DFT results

| Crystal | Symmetry | Functional | Plasma energy ħω_p [eV] | √⟨v_F²⟩ [×10⁵ m/s] | ρ0λ product [×10⁻¹⁶ Ω m²] | Smallest intraband plasma frequency [eV] | Largest principal value of ωp [eV] | Resistivity × MFP along the best axis [×10⁻¹⁶ Ω m²] |
|---|---|---|---|---|---|---|---|---|
| Mo3Ti | Immm, no. 71 | r2SCAN | 6.05 | 5.87 | 8.84 | 5.16 | 6.66 | 7.41 |
| Zr6Sb2As | Amm2, no. 38 | r2SCAN | 2.26 | 2.08 | 24.1 | 2.18 | 2.30 | 22.7 |
| Sn2Cr3V3 | R32, no. 155 | r2SCAN | 2.03 | 2.77 | 34.8 | 2.00 | 2.08 | 33.3 |
| AlMnTa | Imma, no. 74 | r2SCAN | 1.94 | 3.07 | 42.2 | 1.79 | 2.06 | 37.2 |